Calculated properties

Q: What does r²SCAN give for an O atom (bonded to 2 In and 1 Ga; 3.14 Å from the defect) at an O vacancy holding one H (charge +1; as H on metal; the missing O was bonded to 1 In, 2 Ga and 1 Zn; nearest metals Ga at 1.8 Å, In at 2.0 Å, Ga at 2.6 Å, Zn at 3.1 Å and Ga at 3.2 Å) in amorphous mixed oxide of indium, gallium and zinc in the atomic proportions 3:2:1 (remark: not checked against measurements; a learned potential made the glass; without the cell's charged background, about 0.2 eV higher per unit of positive charge; with the core hole its sign may differ)?
A: The initial-state O 1s core-level shift (CLS) from the mean O binding energy in the defect-free film is -0.09 eV and the O 1s BE shift (initial state only, same atom, defective minus pristine) is 0.03 eV.